Simulation summary

scalar-relativistic MP2 run on pair of neutral Be and F atoms in vacuum, lowest electronic state found, head-on collision, vs. center-of-mass energy (remark: not checked against measurements) finished: closest-approach distance at 1000 eV = 0.1894 angstrom, closest-approach distance at 3000 eV = 0.0984 angstrom
PBE0-D3(BJ)//ωB97X-D3(BJ) run on gas-phase ion-pair dissociation e⁻ + SF5 → SF4⁺ + F⁻ + e⁻ (remark: not checked against measurements) finished: thermochemical reaction threshold ΔE(0 K) = 10.10 eV
HSE06 on r2SCAN geometries run on amorphous InGaZnO4 of low density (4.75 g/cm³), Ga atom (bonded to 4 O; 3.52 Å from the defect) at interstitial H (charge -1; as H on metal; nearest metals In at 1.9 Å, Zn at 1.9 Å, In at 2.3 Å, Ga at 3.1 Å and In at 3.3 Å) (remark: such values missed their lab check; a learned potential made the glass; usually not the lowest form at this charge; includes a lasting rearrangement of the glass) finished: ⁷¹Ga quadrupole coupling C_Q (eQV_zz/h) = 8.9 MHz
ωB97M-V//PBE0-D3(BJ) run on gas-phase reaction SiH3OC(CF3)(CHC(CF3)(O)) → Hhfac + SiH2, Hhfac: hexafluoroacetylacetone (enol) (remark: not checked against measurements) finished: ΔH_r(T = 298 K) = 274.4 kJ mol⁻¹
r2SCAN+rVV10//rev-vdW-DF2 run on Al(CH3)F(a) → Al(CH3)(a) + F(a) on the Mo(111) facet (remark: the same calculation in rev-vdW-DF2 missed its lab check) finished: E_a from the adsorbed reactant = 0.65 eV
RPBE//rev-vdW-DF2 run on bond scission in COOH* giving CO* and OH* on C49-TiSi2(021) terminated by Si atoms (lattice constants a < c < b) finished: E_a from the adsorbed reactant = 0.83 eV
DFT-PBEsol run on Pca2₁ ZrO2 with 6.25% Al on cation sites, compensated by vacancies on 1.56% of O sites, one Zr30Al2O63 quasi-random supercell as a single-domain (001) film, equibiaxial strain of +2%, Voigt axes set with 1 on the long axis and 3 on the polarization vector counted from the fluorite structure (remark: not checked against measurements) finished: e33 = -1.65 C m⁻², e31 = -2.08 C m⁻², e32 = -1.82 C m⁻², e15 = -0.40 C m⁻², e24 = 0.96 C m⁻²
ωB97X-D3(BJ) run on transition state for MoCl5 + B(OH)(OSiH3)2 → Mo(OB(OSiH3)2)Cl4 + HCl in the gas phase, doublet path; second reactant: a molecular model of boron's hydroxyl; surface modeled: silica finished: length of the developing hydrogen–chlorine bond = 1.45 angstrom, Mayer bond order of the developing hydrogen–chlorine bond = 0.65
scalar-relativistic Hartree-Fock run on pair of neutral Ne and Ge atoms in vacuum, lowest electronic state found, head-on collision, vs. center-of-mass energy (remark: not checked against measurements) finished: closest-approach distance at 1 eV = 1.991 angstrom, closest-approach distance at 3 eV = 1.658 angstrom, closest-approach distance at 10 eV = 1.344 angstrom, closest-approach distance at 30 eV = 1.102 angstrom, closest-approach distance at 100 eV = 0.865 angstrom, closest-approach distance at 300 eV = 0.646 angstrom
r2SCAN+rVV10 run on bare, unpassivated (-111) surface of the monoclinic polymorph of HfO2, N atom (bonded to 2 C and Hf; one of 2 alike) of intact adsorbed Hf(NEtMe)4, areal coverage of 0.76 per square nanometer finished: minimum N–C bond length = 1.45 angstrom, longest N-C bond distance = 1.46 angstrom, bond distance R(N–Hf) = 2.09 angstrom, z coordinate relative to the highest non-hydrogen atom of the slab without adsorbate = 2.7 angstrom
HSE06 on r2SCAN geometries run on amorphous In-Ga-Zn oxide (In:Ga:Zn = 5:1:3), O atom (bonded to 1 In, 1 Ga and 2 Zn; 2.67 Å from the defect) at interstitial H (charge -1; as a hydroxyl; nearest metals Ga at 2.4 Å, In at 2.4 Å, In at 2.7 Å, Ga at 2.9 Å and In at 2.9 Å) (remark: such values missed their lab check; a learned potential made the glass; the structure isn't a minimum in HSE06; metals trap two of the electrons, and in HSE06 such forms are almost never as stable as charge +1; includes a lasting rearrangement of the glass) finished: C_Q(¹⁷O) = 3.19 MHz
r2SCAN-D4//ωB97X-D3(BJ) run on gas-phase ion-pair formation e⁻ + NHEt → C2H5⁺ + NH⁻ + e⁻, parent molecule: ethylaminyl radical (remark: not checked against measurements) finished: thermochemical reaction threshold ΔE(0 K) = 11.20 eV
harmonic transition-state theory on RPBE//rev-vdW-DF2 run on dissociation of adsorbed CHNH into HCN* and H* on Al-terminated RuAl(100) (remark: a much lower path may exist) finished: log10 k_fwd (s⁻¹) at 200 °C = -4.5, log10 k_fwd (s⁻¹) at 300 °C = -1.4, log10 k_fwd (s⁻¹) at 400 °C = 0.8, log10 of the reverse rate constant in s⁻¹ at 300 °C, per site at unit coverages = 3.2
DFT-HSE06 run on an N dangling bond (backed by two Ga and one Al) near the interface of SiO2 on the polar faces of Al0.25Ga0.75N, 0.8 Å into the Al0.25Ga0.75N from interface 2, the N face, (000-1), of Al0.25Ga0.75N against SiO2, total charge 0, reaction: N• + H2 → N-H + H (remark: one path at one site in one model; not checked against measurements) finished: transition-state energy, E_TS, with the bare neutral dangling bond and H2 in the gas phase as the energy zero = 0.64 eV, energy of the reaction-path end point relative to the neutral dangling bond and H2 at infinite separation = -0.12 eV, E(separated products) − E(separated reactants) = -0.43 eV
DFT-r2SCAN run on amorphous In2O3, In atom (bonded to 5 O; to 6 O without the defect; 2.37 Å from the defect) at an O vacancy holding one H (charge +1; as H on metal; the missing O was bonded to 4 In; nearest metals In at 2.0 Å, In at 2.1 Å, In at 2.4 Å, In at 2.4 Å and In at 3.7 Å) (remark: such values missed their lab check, which had only other elements; a learned potential made the glass) finished: nuclear quadrupole interaction constant C_Q(¹¹⁵In) = -123 MHz, asymmetry parameter of the nuclear quadrupole interaction = 0.73
RPBE run on B2 ZnAu (Pm-3m) (remark: not checked against measurements; the lattice has imaginary phonons at 295 K in one or more functionals) finished: Fermi surface area (both spin channels included) = 36.0 Å⁻², v_F (Fermi-surface average) = 14.8 ×10⁵ m/s, electronic density of states at the Fermi energy, N(E_F) = 0.253 states/(eV atom)
PBEsol + a Boltzmann size-effect model run on β-molybdenum monoboride (Cmcm), monocrystalline, zero surface specularity, mean over crystallographic orientations (remark: not checked against measurements; its bulk resistivity comes from a calculation that missed its lab check) finished: ρ(295 K) of a square wire, w = h = 5 nm = 27.3 uOhm cm, ρ(295 K) of a square wire, w = h = 10 nm = 19.8 uOhm cm, ρ(295 K) of a square wire, w = h = 20 nm = 16.0 uOhm cm, ρ(295 K) of a square wire, w = h = 50 nm = 13.8 uOhm cm
scalar-relativistic r2SCAN run on pair of neutral F and Sc atoms in vacuum, lowest electronic state found, positive when Sc carries the partial positive charge finished: electric dipole moment μ(r = 0.4 Å) = 1.08 D, electric dipole moment μ(r = 0.45 Å) = 1.06 D, electric dipole moment μ(r = 0.5 Å) = 2.02 D, electric dipole moment μ(r = 0.6 Å) = 1.00 D, electric dipole moment μ(r = 0.7 Å) = 0.21 D, electric dipole moment μ(r = 0.8 Å) = -1.29 D
DFT-r2SCAN run on threefold-coordinated Si atom with one dangling bond and three C neighbours, near the interface between SiO2 and the polar (0001) and (000-1) faces of 4H-SiC (model no. 3), 0.7 Å into the 4H-SiC from interface 1, the Si face, (0001), of 4H-SiC against SiO2, Fermi level at the VBM of 4H-SiC, against H2 molecules (remark: one site in one model; not checked against measurements) finished: formation energy of the charge state +1 defect from the hydrogen-passivated site = 0.50 eV, formation energy of the charge state 0 defect from the hydrogen-passivated site = 1.57 eV, formation energy of the charge state -1 defect from the hydrogen-passivated site = 4.01 eV
ωB97M-V//ωB97X-D3(BJ) run on the gas-phase dissociation SiCl2(OiPr)⁻ → SiCl2⁻ + OiPr (remark: not checked against measurements) finished: reaction energy for dissociation at 0 K = 4.57 eV
r2SCAN + T-matrix and Boltzmann transport run on zinc-blende gallium arsenide, vacancy on Ga's site, defect charge -3, concentration 1e20 cm⁻³, carrier-phonon scattering not included (remark: this method missed its lab check on dopants that give free carriers; the defect's scattering is probably a little low; the change in the bonds probably reaches beyond the atoms calculated; a lower structure may have been missed; this charge state may not be the stable one) finished: thermal conductivity (lattice part, 200 K) = 24.8 W/m-K, thermal conductivity (lattice part, 400 K) = 15.4 W/m-K, thermal conductivity (lattice part, 600 K) = 11.4 W/m-K
rev-vdW-DF2 run on Co(PF3)3 adsorbed on Co/Si-terminated CoSi2(110) (remark: this method missed its lab check) finished: E_f (vs. Co(s), HF(g), PH3(g), H2(g)) = -7.69 eV
r2SCAN+rVV10 run on single Mg adatom on a defect-free, free-standing h-BN monolayer, at the site where it adsorbs (remark: this method missed its lab check) finished: distance from the sheet's mid-plane = 3.59 angstrom
DFT-r2SCAN run on interstitial Ru impurity in hydrogenated silicon carbonitride dielectric (amorphous SiCN:H, [H] = 21 at.%), defect charge +4, energetically preferred site of each cell, arithmetic mean over cells (remark: the glass is a bond-switching model; the guest binds to a flaw of the glass in some cells; charge or spin leaves the guest in some cells) finished: net atomic charge of Ru from Bader analysis = 0.12 e, total magnetisation = 1 μB
HSE06 ΔSCF on r2SCAN geometries run on In-Ga-Zn oxide (amorphous, 1:3:6 metal atomic ratio), Ga atom (neighbours O at 1.82, 1.84 and 1.85 Å; H at 1.70 Å; nearest metal Zn at 2.95 Å; 1.7 Å from the defect) at an O vacancy holding one H (charge +1; as H on metal; the missing O was bonded to 1 In, 1 Ga and 2 Zn; nearest metals Ga at 1.9 Å, Zn at 2.0 Å, Zn at 2.4 Å, In at 2.8 Å and Zn at 3.6 Å) (remark: not checked against measurements; a learned potential made the glass; without the cell's charged background, about 0.2 eV higher per unit of positive charge) finished: Ga 2p chemical shift in binding energy, referenced to the average of all Ga sites in the defect-free film = 0.42 eV
optB88-vdW//rev-vdW-DF2 run on reaction Al(C2H5)(dmap)* → Al(C2H5)* + dmap* on Al/Ni-terminated NiAl(110), dmap: 1-dimethylamino-2-propoxide (remark: the same calculation in rev-vdW-DF2 missed its lab check; DFT didn't follow the whole path) finished: E_a from the adsorbed reactant = 1.11 eV
PBE0-D3(BJ)//ωB97X-D3(BJ) run on electron-impact dissociative attachment of TiCl3(OCH2CF3) gas forming TiCl2(OCH2CF3) and Cl⁻ (remark: not checked against measurements) finished: thermochemical reaction threshold ΔE(0 K) = 0.37 eV
DFT (LDA) run on calcium- and zirconium-codoped wurtzite AlN, with 8.33% and 8.33% of cation sites occupied, respectively, (0001) layer biaxially strained by +1%, one Al40Ca4Zr4N48 quasirandom cell, no configurational averaging (remark: the same calculation in r2SCAN+rVV10 missed its lab check) finished: high-frequency dielectric constant perpendicular to the c axis = 5.05, ε_∞ parallel to c = 5.31
ωB97M-V//ωB97X-D3(BJ) run on gaseous PH(NHtBu), name: (tert-butylamido)hydridophosphorus (remark: not checked against measurements) finished: adiabatic ionization potential = 6.57 eV
PBEsol ΔSCF on HSE06 geometries run on HfO2/SiO2 on Si(001), O atom (bonded to 2 Si at 1.61 to 1.70 Å with an angle of 160°; 1.7 Å from the defect's centre; at the Si/SiO2 interface at the channel's lower face) at a Si dangling bond (backed by two Si and one O) (charge -1; 0.1 Å into the Si from the Si/SiO2 interface at the channel's lower face) in a stack (remark: atoms' shifts narrowly missed their lab check; one small model of the interface) finished: O 1s core-level shift relative to the mean binding energy inside the defect-free amorphous SiO2 on the channel's upper face = -2.05 eV, initial-state part of the O 1s shift (relative to the mean line inside the amorphous SiO2 on the channel's upper face without the defect) = -0.84 eV, final-state (screening) part of the O 1s shift (relative to the mean line inside the amorphous SiO2 on the channel's upper face without the defect) = -1.21 eV
LAK on r2SCAN geometries run on Ge-substituted GaN (P63mc, Ga-site dopant fraction 2.78%, dopant concentration 1.2×10²¹ cm⁻³), periodic charge-neutral doping, pristine r2SCAN lattice constants, SOC not included (remark: the same calculation in HSE06 missed its lab check) finished: E_F − E_V = 3.925 eV, shift of the absorption edge to higher energy = 1.409 eV, m*_e,opt = 0.460 m₀, plasma energy E_p without background dielectric screening = 1.91 eV
DLPNO-CCSD(T)/CBS//B3LYP-D4 plus ωB97M-V/SMD solvation with no outer waters and a literature proton hydration energy run on formation of the [GeF(OH)4]⁻ anion by H⁺ release from aqueous [GeF(OH)3(H2O)] (remark: the same calculation in ωB97M-V/SMD missed its lab check; the method's mean absolute error on like measurements is 4.4 log units) finished: pKa (25 °C) = 5.3